{"formula": "InGa3As3Bi", "sg": "No. 160", "xc": "MACE-MPA-0 (machine-learned potential)", "energy of formation [eV per atom]": -0.17}
{"formula": "MoAu5", "sg": "P2/m", "case": "+1.6% biaxial strain in the (001) plane, other dimensions held", "xc": "r2SCAN", "net moment [μB per atom]": 0.00}
{"formula": "CdHg4Se4Te", "sg": "No. 44", "case": "on the lattice of Hg4ZnSe4Te", "xc": "r2SCAN", "mean distance to the nearest neighbour [Å]": 2.657, "mean distance from the Cd site to its 4 nearest neighbours [Å]": 2.702}
{"formula": "AlGa3PAs3", "sg": "No. 25", "case": "+3% uniaxial strain along [100]", "xc": "SCAN", "energy relative to the unstrained cell [meV/atom]": 7.381, "uniaxial stress, positive in tension [GPa]": 3.560}